Within DFT (r2SCAN), MgRh4Si6 [I-42m] is found to have a states at the Fermi level per eV per atom of its element (Rh 4d) of 0.093 and a states at the Fermi level per eV per atom of its element (Si 3p) of 0.10.